Computed values

Crystal; Case; Method; Remark; Result
bare Nb(110) substrate; ordered monolayer of the thiol C8H18S (R-SH → RS* + ½ H2, R = octyl), 5.21 molecules per nm², 2 per cell; r2SCAN+rVV10 on rev-vdW-DF2 geometries; not checked against measurements; "reaction energy per molecule (from the uncoated surface and the gas, negative if favourable) -3.38 eV; work function of the uncoated surface 4.68 eV"
rutile TiO2, clean (110) surface; ordered monolayer of the phosphonic acid C12H11O3P (R-PO(OH)2 → RPO3H* + H*, R = biphenyl-4-yl, H* on a surface anion), 2.61 molecules per nm², 1 per cell; r2SCAN+rVV10 on rev-vdW-DF2 geometries; "not checked against measurements; sensitive to the slab's thickness"; reaction energy per molecule (from the uncoated surface and the gas, negative if favourable) -3.48 eV
bare Pt(111) substrate; ordered monolayer of the carboxylic acid C13H23F3O2 (R-COOH → RCOO* + ½ H2, R = 12,12,12-trifluorododecyl), 4.28 molecules per nm², 2 per cell; optB88-vdW on rev-vdW-DF2 geometries; not checked against measurements; reaction energy per molecule (from the uncoated surface and the gas, negative if favourable) -1.70 eV
bare Ta(110) substrate; ordered monolayer of the phosphonic acid C6H7O3P (R-PO(OH)2 → RPO3* + H2, R = phenyl), 3.72 molecules per nm², 2 per cell; optB88-vdW on rev-vdW-DF2 geometries; not checked against measurements; reaction energy per molecule (from the uncoated surface and the gas, negative if favourable) -4.61 eV
bare Ir(111) substrate; ordered monolayer of the thiol C12H23F3S (R-SH → RS* + ½ H2, R = 12,12,12-trifluorododecyl), 4.49 molecules per nm², 2 per cell; optB88-vdW on rev-vdW-DF2 geometries; "not checked against measurements; a thicker slab probably binds a little more strongly"; reaction energy per molecule (from the uncoated surface and the gas, negative if favourable) -3.06 eV
bare Rh(111); ordered monolayer of the carboxylic acid C12H24O2 (R-COOH → RCOO* + ½ H2, R = undecyl), 4.6 molecules per nm², 2 per cell; r2SCAN+rVV10 on rev-vdW-DF2 geometries; not checked against measurements; "reaction energy per molecule (from the uncoated surface and the gas, negative if favourable) -1.89 eV; work function of the uncoated surface 5.25 eV"
clean RuO2(110) surface; ordered monolayer of the amine C6H7N (R-NH2 → RNH2*, R = phenyl), 3.4 molecules per nm², 2 per cell; optB88-vdW on rev-vdW-DF2 geometries; "not checked against measurements; r2SCAN+rVV10's magnetism here may be an artefact; without spin, though the layer may be magnetic"; reaction energy per molecule (from the uncoated surface and the gas, negative if favourable) -2.26 eV
bare CoSi2(111), ending in a Si-Co-Si trilayer; ordered monolayer of the thiol C10H5F17S (R-SH → RS* + ½ H2, R = 1H,1H,2H,2H-perfluorodecyl), 3.28 molecules per nm², 2 per cell; BEEF-vdW on rev-vdW-DF2 geometries; not checked against measurements; "reaction energy per molecule (from the uncoated surface and the gas, negative if favourable) -1.88 eV; work function of the uncoated surface 5.37 eV"
clean RuAl(110) surface; ordered monolayer of the phosphonic acid C11H25O4P (R-PO(OH)2 → RPO3H* + ½ H2, R = 11-hydroxyundecyl), 3.19 molecules per nm², 2 per cell; BEEF-vdW on rev-vdW-DF2 geometries; "not checked against measurements; r2SCAN+rVV10's magnetism here may be an artefact"; "reaction energy per molecule (from the uncoated surface and the gas, negative if favourable) -2.29 eV; work function of the uncoated surface 4.91 eV"
bare tetragonal SrTiO3(001), TiO2-ended; ordered monolayer of the phosphonic acid C18H39O3P (R-PO(OH)2 → RPO3H* + H*, R = octadecyl, H* on a surface anion), 4.95 molecules per nm², 3 per cell; BEEF-vdW on rev-vdW-DF2 geometries; not checked against measurements; reaction energy per molecule (from the uncoated surface and the gas, negative if favourable) -2.95 eV
clean (0001) facet of α-phase Al2O3; ordered monolayer of the carboxylic acid C8H8O2 (R-COOH → RCOO* + H*, R = benzyl, H* on a surface anion), 2.56 molecules per nm², 1 per cell; rev-vdW-DF2; not checked against measurements; "reaction energy per molecule (from the uncoated surface and the gas, negative if favourable) -2.86 eV; reaction energy per area (from the uncoated surface and the gas, negative if favourable) -7.3 eV/nm²"
rutile SnO2, clean (110) surface; ordered monolayer of the phosphonic acid C12H11O3P (R-PO(OH)2 → RPO3H* + H*, R = biphenyl-4-yl, H* on a surface anion), 2.33 molecules per nm², 1 per cell; optB88-vdW on rev-vdW-DF2 geometries; "not checked against measurements; sensitive to the slab's thickness; protons moved, so the layer isn't quite the equation's product"; reaction energy per molecule (from the uncoated surface and the gas, negative if favourable) -4.55 eV
bare Ag(111) substrate; ordered monolayer of the phosphonic acid C11H26NO3P (R-PO(OH)2 → RPO3H* + ½ H2, R = 11-aminoundecyl), 4.63 molecules per nm², 1 per cell; optB88-vdW on rev-vdW-DF2 geometries; not checked against measurements; reaction energy per molecule (from the uncoated surface and the gas, negative if favourable) -2.55 eV
clean AlN(10-10) surface; ordered monolayer of the phosphonic acid C6H2F5O3P (R-PO(OH)2 → RPO3H* + H*, R = pentafluorophenyl, H* on a surface anion), 4.32 molecules per nm², 2 per cell; rev-vdW-DF2; "not checked against measurements; protons moved, so the layer isn't quite the equation's product; the molecules pull a cation off the surface, and may etch it"; "reaction energy per molecule (from the uncoated surface and the gas, negative if favourable) -5.80 eV; reaction energy per area (from the uncoated surface and the gas, negative if favourable) -25.0 eV/nm²"